Calculated properties

- bare cubic TaN(100), distorted, N atom (bonded to N, and to Ta of the surface) of intact adsorbed N2, coverage 0.65 per nm²: PBEsol ΔSCF on r2SCAN+rVV10 geometries (remark: its lab check passed, but had no case like this; the thin slab distorts; the surface is metastable, as it has a lower form; the slab is probably too thin, so it may be 0.4 eV off) EB(N 1s) (EF = 0, calibrated to one experimental line) 398.12 eV, N 1s chemical shift referenced to the substrate's own N 1s line -0.51 eV
- diffusion of the pair of substitutional Cu and a vacancy on Si sites along the Σ11 (113)[1-10] symmetric tilt grain boundary in fluorite CoSi2: RPBE (remark: not checked against measurements; a path might leave an antisite behind; a lower path may exist) migration energy barrier in the [1-10] direction 1.75 eV, lowest activation energy for migration along the boundary minus that in the bulk 0.21 eV, migration barrier in the easiest direction minus the bulk's, plus the segregation energy -2.42 eV
- amorphous InZnO_x (In/Zn = 2/1), O atom (bonded to 4 In; 3.59 Å from the defect) at interstitial H (charge -1; as H on metal; nearest metals Zn at 1.7 Å, In at 2.1 Å, In at 2.2 Å, In at 3.0 Å and In at 3.0 Å): HSE06 on r2SCAN geometries (remark: such values missed their lab check; a learned potential made the glass; usually not the lowest form at this charge) C_Q(¹⁷O) -2.98 MHz
- In-Ga-Zn oxide (amorphous, 2:1:2 metal atomic ratio), O atom (neighbours In at 2.05 Å (which has 5 O), In at 2.07 Å (3 O), In at 2.19 Å (5 O); 2.92 Å from the defect) at an O vacancy with one H 3.3 Å away (charge 0; as H on metal; the missing O was bonded to 1 In, 1 Ga and 1 Zn; the metals nearest to the vacant site are In at 1.7 Å, Zn at 2.1 Å, In at 2.2 Å, Ga at 3.4 Å and In at 3.5 Å): HSE06 on r2SCAN geometries (remark: not checked against measurements; a learned potential made the glass; this form is never the stable one in HSE06) isotropic component of the ¹⁷O hyperfine tensor -30.6 MHz, principal ¹⁷O hyperfine coupling constant of smallest magnitude -15.0 MHz, intermediate-magnitude principal value of the ¹⁷O hyperfine tensor -15.7 MHz, principal value of A(¹⁷O) with the largest magnitude -61.1 MHz
- hydroxylated monoclinic ZrO₂(-111) (bridging OH density 4.5 nm⁻²), band of the O-H stretch of OH bonded to Hf and Zr (one mode per cell) at the reacting site after the step O-HfCl3* + H2O → O-HfCl2(OH)* + HCl (earlier: HfCl4 binds at O-H and loses Cl as HCl), A_cell = 1.3 nm²: r2SCAN+rVV10 (remark: not checked against measurements; the product may have lower forms) integrated IR absorption intensity per cell, polarised along the surface normal 1.9 km/mol
- the aqueous reaction S(O)2(OH)(OOH) + SiH(OH)(SiH3)2 → H2SO4 + SiH(OH)(SiH3)(OSiH3), undissociated molecules at 1 mol/L in pure water, no explicit solvent: DLPNO-CCSD(T)/CBS//B3LYP-D4 plus ωB97M-V/SMD solvation (remark: checked against only a few measurements) reaction free energy at 25 °C -556.3 kJ/mol
- gas-phase TS for protolytic formation of PH₂SiHCl₂ from SiHCl₃ and PH₃ with release of HCl, on the singlet surface: ωB97X-D3(BJ) bond-breaking Si···Cl distance 2.94 angstrom, order of the breaking silicon-chlorine bond from Mayer analysis 0.25, bond-breaking H···P distance 1.51 angstrom, order of the breaking hydrogen-phosphorus bond from Mayer analysis 0.69, length of the developing silicon–phosphorus bond 2.25 angstrom, Mayer's bond order for the nascent silicon-phosphorus bond 0.91
- bare Ti(0001), ordered monolayer of the phosphonic acid C10H6F17O3P (R-PO(OH)2 → RPO3H* + ½ H2, R = 1H,1H,2H,2H-perfluorodecyl), 2.69 molecules per nm², 1 per cell: BEEF-vdW on rev-vdW-DF2 geometries (remark: this kind of calculation missed its lab check; r2SCAN+rVV10's magnetism here may be an artefact; such changes were mostly too negative; a packing that reacted further is lower, so the layer may not last; without spin, though the layer may be magnetic) overlayer-induced change in work function ΔW -0.83 eV